Simulation summary

Compound  Symmetry  Case  Theory  Result
ordered Zr0.2Ti0.8Te2  P-3m1  -  r2SCAN+D3(BJ)  atomic volume 27.7 A^3/atom
CuIn3P2Te2  P-4m2  -  DFT-r2SCAN  calculated electronic band gap 0.28 eV
AgCu2Al  P4/mmm  -  DFT-HSE06  calculated electronic band gap 0.00 eV
Sn2BeCd3Se6  P3m1  -  DFT-r2SCAN  calculated electronic band gap 0.25 eV
ordered Ir2Te1.25S1.75  P1  under biaxial strain of +2.4% in the (001) plane  LAK  median optical transition energy E_med 2.311 eV; E(ε) − E(0) 17.21 meV/atom; half-trace of the in-plane stress tensor (compression negative) 5.557 GPa
Ni5Cu2Au2  Immm  +2% biaxial strain in the (001) plane, other dimensions held  PBEsol+DMFT  max. long-lived d moment (PM state) 0.376 μB; largest instantaneous d-shell magnetic moment 1.023 μB; quasiparticle mass enhancement 2.553
VZrCN  P4mm  -  optB88-vdW  formation energy -1.20 eV per atom
Cd6S2Se3Te  Cm  +1.6% biaxial strain in (001), no Poisson relaxation  DFT-PBEsol  E(ε) − E(0) 4.731 meV/atom; half-trace of the in-plane stress tensor (compression negative) 1.692 GPa